Calculated properties

| compound | symmetry | method | remark | calculated E_g^dir [eV] |
|---|---|---|---|---|
| RbSrTmBr6 | P-31c | HSE06 hybrid DFT | 4f levels left out | 5.98 |